Computed values

With PBE0-D3(BJ)//ωB97X-D3(BJ), we obtain for the gas-phase dissociative ionization e⁻ + Ru(acac)2(cod) → Ru(acac)2 + cod⁺ + 2 e⁻ (acac: acetylacetonato, cod: 1,5-cyclooctadiene) (remark: not checked against measurements) a minimum energy thermochemically required for the reaction at 0 K of 10.51 eV.

Calculations on a N dopant on a C site paired with a Si vacancy defect in 4H-SiC (on the hexagonal site of C and the quasi-cubic site of Si, net spin 2 μB at charge -1 and 1 μB at charge -2) with DFT-r2SCAN (remark: this method missed its lab check) yield a trap level E_t − E_v (-1/-2) of 1.95 eV and a trap depth E_c − E_t (-1/-2) of 0.66 eV.

With HSE06 ΔSCF on r2SCAN+rVV10 geometries, we obtain for a Cl atom (bonded to 2 Al of the surface) of the adsorbed product of the step TiCl4 → TiCl3* + Cl* on bare AlN (10-10) substrate (coverage 1.08 per nm²) (remark: its lab check passed, but had no case like this; the product may have lower forms) a Cl 2p3/2 binding energy (referenced to the vacuum level of the adsorbate-free surface, calibrated to one measured line) of 203.51 eV.

Calculations on the Si PKA in Si2N2O (sinoite structure, axes c < b < a, bonded to 3 N and 1 O, 200-atom cell at 0 K, kicked about 3° off [-100], 15° from pointing at a bonded neighbour, on a line that passes 0.2 Å from the Si atom 3.1 Å ahead, one trajectory after a recoil of 27.1 eV) with PBEsol on r2SCAN geometries (remark: not checked against measurements) yield an excess energy of the relaxed damaged cell over the undamaged cell of 8.06 eV.